formula	space group	case	functional	displacement of V from the lattice site [Å]
magnesia	No. 225	vanadium replacing magnesium, charge +1, 2 unpaired electrons	r²SCAN	0.00